Computed values

* FeSc2NpO8 [Cmmm]: r²SCAN+U total magnetic moment per atom 0.00 μB/atom
* UPuFeRu [F4̄3m]: r2SCAN total magnetic moment per atom 0.66 μB/atom
* LiNiPaO₄ [Imma]: r²SCAN+U total magnetic moment per atom 0.00 μB/atom
* V2MnGa2 [C2/m]: r2SCAN total magnetic moment per atom 0.00 μB/atom